Calculated properties

At the r2SCAN level, hexagonal SnCuY₃S₇ (P6₃) shows a wavenumber of the lowest-lying optical phonon at the Brillouin zone centre (negative if imaginary) of 46.17 cm^-1.

At the PET-OMat-S (machine-learned potential) level, Ti4Bi2Sb5As (Amm2) (+2.4% biaxial strain in the (010) plane, other dimensions held) (remark: without LO-TO splitting) shows a highest phonon wavenumber at q = 0 (without LO–TO splitting) of 227 cm^-1.

At the r2SCAN+D4 level, orthorhombic Al₄GaP₅ (Imm2) (remark: doubtful) shows a CBM effective mass of 0.33 m0.

At the r2SCAN+rVV10 level, trigonal GeTe₂ (P3̄m1) (on the lattice of SiTe2) (remark: without LO-TO splitting) shows a highest phonon wavenumber at q = 0 (without LO–TO splitting) of 157 cm^-1.